With HSE06, we obtain for MgGa2N2 (space group P3m1) a valence band complexity factor N_v*K* from HSE06 of 22.6, a hole mass m_h along the lowest-mass direction with the HSE06 hybrid functional of 0.31 mₑ, a largest principal hole effective mass (HSE06) of 5.19 mₑ, a smallest HSE06-calculated vertical energy distance from the hole band to the next band near the VB edge of 0.30 eV, an assured valence-band Fermi surface complexity factor N_v*K* from HSE06 of 22.6 and an assured HSE06 hole DOS effective mass of 6.64 mₑ.

Calculations on RhZn2Al (space group Fm-3m) with r2SCAN yield a net magnetic moment μ of 0.00 Bohr magnetons per atom.

With TASK, we obtain for MgZn2O3 (space group Immm) a calculated direct–fundamental bandgap difference (TASK) of 0.69 eV.

With r2SCAN, we obtain for La2Pd11Ga3Th4O10 (space group P4mm) an atomic volume of 15.7 Å³ per atom.

Calculations on Ga4Ge3O12 (space group C2/m) with r2SCAN yield an atomic volume of 10.2 Å³ per atom.

With r2SCAN, we obtain for the (11-23) surface of alpha-Al2O3 (space group R-3c) a surface energy per unit area of 2.16 J/m². Experimentally, Al2O3 (R-3c) has a mean surface energy of 1 J/m² (from equilibrium with liquid nickel, sessile drop).

Calculations on ordered AgIn0.5Ga0.5Te2 (space group I-4) with r2SCAN yield a modulus of rigidity (G) of 16 GPa and a modulus of elasticity in tension of 42 GPa.

Calculations on KInSiTe4 (space group I222) with r2SCAN yield a calculated E_gap of 1.02 eV.

Calculations on the (114) red HgI2 surface with r²SCAN+rVV10 yield a surface energy per unit area of 0.20 J/m².

Calculations on Cd2ZnAlSi2As5S (space group P1) with r2SCAN yield a modulus of rigidity (G) of 35 GPa and a modulus of elasticity in tension of 90 GPa.

Calculations on ScNb4C4H (space group I4/m) with isotropic Eliashberg theory in PBEsol yield a T_c (isotropic Migdal–Eliashberg) of 7.3 K.

Calculations on the (010) MgAlSiP3 surface (space group Cc) with r2SCAN yield a surface energy per unit area of 0.87 J/m².

Calculations on Mo4TcSiB2 (space group Amm2) with linear response in r²SCAN yield an electron-phonon coupling constant λ of 0.78.

With r²SCAN+rVV10, we obtain for the (110) Nb5SiSb2 surface (space group I4/mcm) a surface energy per unit area of 1.75 J/m².

With HSE06, we obtain for TbNbO4 (space group P2/c) (remark: 4f levels left out) a calculated lowest direct bandgap of 5.33 eV.

With r²SCAN+rVV10, we obtain for the (11-20) Mg2ScAsSe2 surface (space group P3m1) a surface energy per unit area of 1.09 J/m².

Calculations on CuBO2 (space group I-42d) with r2SCAN yield an atomic volume of 8.0 Å³ per atom.

Calculations on MgW6O12 (space group R-3) with r2SCAN yield a net magnetic moment μ of 0.00 Bohr magnetons per atom.

With phonons alone in r²SCAN, at 300 K, we obtain for Y5In2O2 (space group Imma) an electronic mean free path ℓ at room temperature from r²SCAN, with any spin–orbit coupling correction included of 3.7 nm and a phonon contribution to the electrical resistivity at room temperature at the r2SCAN level, with any spin-orbit coupling (SOC) correction included of 110.86 μΩ-cm.

Calculations on Fe4RuSi5 (space group R-3m) (spin-orbit: if heavy) with linear response in r²SCAN yield a r2SCAN e-ph coupling parameter λ (incl. SOC correction, if any) of 0.06.

With r2SCAN, we obtain for BaRe4Si4 (space group I4/m) a ρ_calc of 10.18 g/cc, an energy relative to the most stable decomposition products of 138 meV atom⁻¹, a cohesive energy of 5.87 eV atom⁻¹ and a DOS at the Fermi level of 0.66 per eV per atom.

With r²SCANh, we obtain for NaBiTi2O6 (space group R3) an ε_s of 86.7. In experiments on Bi0.5Na0.5TiO3 (alloy, perovskite, rhombohedral, R3c), the static permittivity is 705 (ceramic, 298 K, at 100 kHz, 95% dense, LCR meter).

Calculations on rock-salt LuTe (space group Fm-3m) with r2SCAN yield a transparency bandwidth above the lowest plasmon energy of 0.00 eV, a width of the photon-energy interval showing hyperbolic behaviour of 0.00 eV, a metric chroma (C*) of 46, a color coordinate L* of 72, an a* (+ red, − green) of -6 and a b* of 45.

With r2SCAN, we obtain for NaBiTeO6 (space group P312) a net magnetic moment μ of 0.00 Bohr magnetons per atom.